HSE06 (relaxed in HSE06) gives one extra water molecule, undissociated or as two hydroxyl groups, in amorphous Ga-Zn oxide with Ga:Zn = 5:1 (averaged over void-adjacent sites) (remark: a learned potential made the glass; not checked against measurements, and a related check on crystals missed) a dissociation energy ΔE_diss (intact molecule → two hydroxyls) of -0.01 eV.